Computed values

crystal & space group & method & enthalpy of formation [eV per atom] & lab value \\
\hline
CaAgSn & Imm2 & r²SCAN & -0.57 & - \\
CaTi2WO8 & C2/m & r²SCAN & -2.98 & - \\
monoclinic Ba$_3$Pd$_2$Sr$_2$ & C2/m & r²SCAN & -0.37 & - \\
orthorhombic HfPr$_2$S$_5$ & Pnma & r²SCAN & -2.19 & - \\
orthorhombic Cu$_3$GeSr$_2$ & Fmmm & r²SCAN & -0.22 & - \\
orthorhombic La$_5$Sc$_5$Si$_6$ & Amm2 & r²SCAN & -0.65 & - \\
monoclinic Cl$_6$KMnRb$_2$ & P2$_1$/c & r2SCAN+U+rVV10 & -1.87 & - \\
orthorhombic tricopper silicide & Pmmn & r²SCAN & -0.06 & Cu3Si (phase not stated): formation enthalpy -13.6 kJ/mol \\
hexagonal AuMg$_5$ & P$\bar{6}$2m & r²SCAN & -0.22 & - \\
triclinic C$_{20}$H$_{18}$I$_2$N$_2$O$_6$Pd & P$\bar{1}$ & r2SCAN+rVV10 & -0.23 & - \\
orthorhombic Mg$_2$Pd$_8$Se & Immm & r²SCAN & -0.39 & - \\
Zr3Ir2PdAl3 & P-62m & r²SCAN & -0.96 & - \\
orthorhombic MgO$_4$Te & Pbcn & r²SCAN & -1.74 & - \\
rhombohedral Al$_2$Au$_4$LaZn & R$\bar{3}$m & r²SCAN & -0.56 & - \\
triclinic C$_2$H$_{10}$Ga$_2$Ge$_4$N$_2$O$_{12}$ & P$\bar{1}$ & r2SCAN+rVV10 & -1.21 & - \\
Ac2H2TeSe & P-3m1 & r²SCAN & -1.62 & - \\
monoclinic As$_3$S$_2$SnY$_6$ & C2/m & r²SCAN & -1.80 & - \\
tetragonal CoP$_2$RhSr & I$\bar{4}$m2 & r²SCAN & -0.93 & - \\
monoclinic FeIrSc$_4$ & C2/c & r²SCAN & -0.37 & - \\
orthorhombic BRh$_2$Zn & Cmcm & r²SCAN & -0.48 & - \\
trigonal Cl$_8$Ga$_2$InRb & P$\bar{3}$ & r2SCAN+rVV10 & -1.53 & - \\
tetragonal Ge$_2$TeZr$_5$ & I4/mcm & r²SCAN & -0.87 & - \\
orthorhombic GaLa$_2$NiSe$_5$ & Cmc2$_1$ & r²SCAN & -1.46 & - \\
monoclinic C$_6$H$_4$Ag$_2$N$_2$O$_5$ & P2$_1$/c & r2SCAN+rVV10 & -0.46 & - \\
trigonal Ge$_2$MgSrZn$_2$ & P$\bar{3}$m1 & r²SCAN & -0.39 & - \\
Hf3Zr3GaBi2 & P-62m & r²SCAN & -0.39 & - \\
orthorhombic KO$_9$U$_3$ & Cmmm & r2SCAN+U & -3.16 & - \\
cubic O$_4$Tl$_3$ & Fd$\bar{3}$m & r²SCAN & -0.74 & - \\
hexagonal InNb$_4$S$_8$ & P6$_3$/mmc & r²SCAN & -1.21 & - \\
Cr3Si-type Mo$_3$Sn & - & r²SCAN & 0.06 & - \\
rhombohedral CHfNNb & R3m & r²SCAN & -1.24 & - \\
monoclinic Ca$_2$Ga$_6$Ir & C2/m & r²SCAN & -0.53 & - \\